DFT results

initially clean asymmetric-dimer Si(100)-p(2×2) with Cl added to a coverage of 6.8 × 10¹⁴ atoms/cm², recoil ejection of Cl from the surface, Cl knocked outward at 0° to the surface normal, no atom higher, 1 Cl-Si bond to the substrate, 1.18 nm² supercell at 0 K by r2SCAN molecular dynamics (remark: not checked against measurements) => estimated final outward KE of ejected Cl following a recoil of 5.109 eV 0.16 eV, estimated final outward KE of ejected Cl following a recoil of 5.991 eV 1.26 eV
clean Ru(0001) surface after addition of 4.0 Cl/nm², recoil ejection of Cl from the surface, Cl knocked outward at 0° to the surface normal, no atom higher, 3 Cl-Ru bonds to the substrate, 0.76 nm² supercell at 0 K by r2SCAN molecular dynamics (remark: not checked against measurements) => estimated final outward KE of ejected Cl following a recoil of 4.087 eV 0.13 eV, estimated final outward KE of ejected Cl following a recoil of 5.775 eV 1.82 eV